Crystal & Space group & System & Functional & Result \\
\hline
Y7Ag3 & P63mc & - & r2SCAN meta-GGA & formation energy per atom -0.16 eV per atom \\
Co$_3$Te$_8$ & R-3, No. 148 & (02-21)-oriented surface & r2SCAN meta-GGA & surface energy σ 0.45 J/m2 \\
CdZn2Se3 & Cc & P on Se's site & r2SCAN+rVV10, against HSE06's band edges & acceptor transition level relative to the valence band maximum 0.56 eV; distance of the deepest charge transition level from the closer band edge 0.56 eV \\
Ba$_2$NbN$_3$ & C2/c, No. 15 & - & the study of doping limits (r2SCAN+rVV10, against HSE06's band edges) & n-type Fermi-level pinning position below the conduction band edge -0.57 eV; E$_F$ − E$_V$ at the p-type doping limit 0.68 eV; larger of the n-type and p-type doping limits 0.68 eV \\